Calculated properties

nickel monoaluminide in Pm$\bar{3}$m, No. 221, interstitial Ni / DFT (PBEsol) (remark: the same calculation in r2SCAN missed its lab check on diffusion in compounds) / migration barrier 0.22 eV / activation energy of diffusion, formation plus migration (stoichiometric crystal at 300 °C) 4.09 eV
gas-phase reaction SiMe(OMe)3 → Si(OMe)3 + Me / PBE0-D3(BJ) / Si-C distance to the leaving ligand in the reactant 1.848 Å / total Wiberg-Mayer bond order to the leaving ligand 0.83 / relaxed force constant of the bond that breaks 310 N/m / Bader charge on the leaving ligand in the reactant -0.70 e / electronic dissociation energy to unrelaxed fragments 447 kJ/mol
α-cristobalite SiO2(101) with 4.9 Si-CH3 per nm², band of the umbrella of CH3 bonded to Si (mixed with the Si-C stretch of CH3 bonded to Si; 8 modes per cell), A$_{cell}$ = 1.6 nm² / r2SCAN+rVV10 (remark: such values missed their lab check in r2SCAN+rVV10) / harmonic wavenumber (intensity-weighted mean) 1280 cm-1 / harmonic wavenumber with D in place of H 1026 cm-1
the reaction Ir(EtCp)(CO)2* → Ir(CO)2* + (EtCp)* on Ir(111) / r2SCAN+rVV10//rev-vdW-DF2 (remark: this method puts whole depositions too far uphill) / reaction energy (each species adsorbed separately) -0.24 eV
m-HfO$_{2}$(010) with TiN(001) top and bottom electrodes, O vacancy (4.2 Å into the monoclinic HfO2(010) from the electrode's outer plane; nearest its centre are O at 2.0 Å, Hf at 2.2 Å and O at 2.2 Å) in a stack / PBEsol on r2SCAN geometries (remark: atoms' shifts narrowly missed their lab check; one small model of the interface; the stack has a lower, rebuilt form; atoms move off their sites) / initial-state O 1s binding-energy shift caused by the defect (one atom 2.8 Å from the defect's centre, the lower in value of 2 sorts there) -0.13 eV / initial-state O 1s binding-energy shift caused by the defect (one atom 2.8 Å from the defect's centre, the higher in value of 2 sorts there) 0.12 eV / initial-state Hf 4f binding-energy shift caused by the defect (one atom 3.2 Å from the defect's centre) 0.21 eV / initial-state O 1s binding-energy shift caused by the defect (one atom 3.2 Å from the defect's centre) 0.19 eV / initial-state Hf 4f binding-energy shift caused by the defect (one atom 3.3 Å from the defect's centre) 0.06 eV / initial-state O 1s binding-energy shift caused by the defect (one atom 3.3 Å from the defect's centre) 0.05 eV
decomposition of surface-bound HN(CH$_{3}$)$_{2}$ to surface-bound N(CH$_{3}$)$_{2}$ and hydrogen adatom on Ru(0001) / rev-vdW-DF2 (remark: this method missed its lab check) / activation barrier from the adsorbed reactant 1.11 eV / energy of the transition state relative to the gas-phase reactant -0.30 eV
fcc Rh(100) with 7.8 H atoms per nm², deposited at random and annealed, mean of 2 samples, 116 Å² surface cell / DFT (r2SCAN) / mean Rh-H bond length between added atoms and the substrate 1.94 Å
amorphous In-Zn oxide (In:Zn = 1:3), O atom (bonded to 1 In and 3 Zn; 3.20 Å from the defect) at an O vacancy holding two H (charge 0; as two H on metals; the missing O was bonded to 3 In and 1 Zn; nearest metals In at 2.1 Å, Zn at 2.1 Å, In at 2.2 Å, In at 2.6 Å and Zn at 2.9 Å) / LAK on r2SCAN geometries (remark: such values missed their lab check; a learned potential made the glass) / quadrupole coupling C_Q of ¹⁷O 2.19 MHz